Crystal, Case, Theory, Remark, O 1s binding energy relative to the average for oxygen in the defect-free film [eV]
low-density amorphous InGaZnO4 (5.24 g/cm³), "O atom (neighbours Zn at 1.95 Å (which has 4 O), In at 2.05 Å (5 O), In at 2.07 Å (5 O)), quenched sample no. 1, free of defects", r2SCAN ΔSCF, not checked against measurements; a learned potential made the glass, -0.54